First-principles data

gamma-Sn3N4, gap: G0W0, wavelength: 193, period: 100, width: 30, height: 150 | Meep, on r2SCAN+rVV10 with the gap of G0W0@r2SCAN | extinction ratio of the wire-grid polariser at a wavelength of 193 nm: 48.5 dB | wire-grid transmission for the passed polarisation at 193 nm: 16 %
Ruddlesden–Popper Sr3Ti2O7 [I4/mmm] | Meep, on r2SCAN with the gap of HSE06 | extinction ratio of the wire-grid polariser at a wavelength of 193 nm: 29.9 dB | wire-grid transmission for the passed polarisation at 193 nm: 30 %
GaIn2As3 [No. 119], gap: own, wavelength: 193, period: 100, width: 30, height: 150 | Meep, on r2SCAN+rVV10 | extinction ratio of the wire-grid polariser at a wavelength of 193 nm: 16.7 dB | wire-grid transmission for the passed polarisation at 193 nm: 33 %
AlGaZnS4 [No. 82] | Meep, on r2SCAN with the gap of HSE06 | extinction ratio of the wire-grid polariser at a wavelength of 193 nm: 34.6 dB | wire-grid transmission for the passed polarisation at 193 nm: 18 %